compound & case & method & remark & energy difference between substitutional Mn and the most stable state of Mn there [eV] & E(Mn_Cu + V_Cu pair) − E(most stable Mn state there) [eV] & ΔE of the Mn interstitial or interstitialcy vs. the most stable Mn configuration there [eV] \\
\hline
Mn diffusion along the coincidence interface of Cu(001) with TiN(001) & 13:9 coincidence cell, rotation angle 33.7°, TiN strained by 1.5% and 1.5% & DFT-PBEsol & the same calculation in r2SCAN missed its lab check; an idealized interface & 0.00 & 0.29 & 0.47 \\